First-principles data

Calculations on a rhombohedral YZrP2(10-10) slab (R-3m) (5.5 Å thick film) with HSE06 yield a theoretical energy gap of 0.00 eV.

Calculations on a hexagonal BaCuSi(11-20) slab (P-6m2) (6.2 Å thick film) with r²SCAN+SOC yield a γ_surf of 0.78 J m-2.